Computed values

We ran HSE06 with spin–orbit coupling on electron transport in monoclinic CaSi$_7$N$_{10}$ (space group No. 7) and found that its Seebeck coefficient at 900 K (doping 1e+18 per cm³) is -560 μV/K, its Seebeck coefficient at 900 K (doping 1e+19 per cm³) is -363 μV/K, its Seebeck coefficient at 900 K (doping 1e+20 per cm³) is -177 μV/K and its Seebeck coefficient at 900 K (doping 1e+21 per cm³) is -47 μV/K.